Q: What does HSE06 on r²SCAN geometries give for the 72 Ga atoms in Ga2O3 in the amorphous state (pristine, quenched model 5) (remark: such values missed their lab check; a learned potential made the glass)?
A: The ⁷¹Ga C_Q magnitude averaged over all sites is 17.4 MHz, the ⟨abs(C_Q)⟩ of ⁷¹Ga over the 39 sites with 4 Ga–O bonds each is 19.1 MHz, the ⟨abs(C_Q)⟩ of ⁷¹Ga over the 28 sites with 5 Ga–O bonds each is 15.8 MHz and the ⟨abs(C_Q)⟩ of ⁷¹Ga over the 5 sites with 6 Ga–O bonds each is 12.5 MHz.